{"formula": "MgNiIrGa", "sg": "F-43m", "xc": "r2SCAN", "Ni-projected spin moment magnitude from a calculation with spin-orbit coupling [μB]": 0.31, "net spin magnetisation including spin-orbit coupling [μB per formula unit]": 0.32}
{"formula": "Zn2Au2Ba", "sg": "#129", "xc": "r2SCAN", "product of resistivity and electron mean free path along the least favourable axis [×10⁻¹⁶ Ω m²]": 25.1}
{"formula": "Bi4CaO9", "sg": "#13", "xc": "r2SCAN", "modulus of elasticity in shear [GPa]": 42.3, "elastic modulus [GPa]": 108, "lateral contraction ratio ν": 0.28, "ρ_calc [g/cm3]": 8.23, "bulk modulus under hydrostatic loading [GPa]": 78.1, "A_U": 0.80}
{"formula": "NaCa2CrCl8", "sg": "P2/m", "xc": "r2SCAN+U+rVV10", "closest Cr–Cl contact distance [Å]": 2.36, "closest Na–Cl contact distance [Å]": 2.62, "closest Ca–Cl contact distance [Å]": 2.65}
{"formula": "Cu3GeO4", "sg": "#121", "xc": "r2SCAN+U", "avg. Bader vol. (Cu) [Å3]": 12.3, "avg. Bader vol. (Ge) [Å3]": 7.7, "avg. Bader vol. (O) [Å3]": 12.4}
{"formula": "K3TlLa2O6", "sg": "C2/m", "xc": "r2SCAN", "V_zz(Tl) [×10²¹ V/m²]": 7.69, "EFG asymmetry parameter η at the Tl site": 0.16, "V_zz(La) [×10²¹ V/m²]": 16.1, "EFG asymmetry parameter η at the La site": 0.01, "abs(C_Q) for La [MHz]": 80.0, "highest NQR transition frequency for La [MHz]": 17.1}
{"formula": "NiFe3", "sg": "#123", "xc": "r2SCAN", "D(E_F) [per eV per atom]": 0.64}
{"formula": "Al3AgCe", "sg": "#107", "xc": "r2SCAN", "average partial charge on cerium by Bader partitioning [e]": 1.39, "average partial charge on silver by Bader partitioning [e]": -2.29, "average partial charge on aluminum by Bader partitioning [e]": 0.30}